{"compound": "perovskite SrTiO3 with 4 Ba for Sr in 8 formula units", "system": "one quasi-random cell, (110) film at 0% biaxial strain, space group Cc, pseudocubic axes a ≤ b", "method": "PBEsol on r²SCAN+rVV10 geometries", "remark": "not checked against measurements; for one orientation of the dopants", "mean Z*aa(Sr) [e]": 2.59, "avg. Sr Born effective charge (BEC, bb component) [e]": 2.59, "mean cc component of the Born effective charge tensor of Sr [e]": 2.58, "mean Z*aa(Ba) [e]": 2.77, "avg. Ba Born effective charge (BEC, bb component) [e]": 2.77, "mean cc component of the Born effective charge tensor of Ba [e]": 2.78}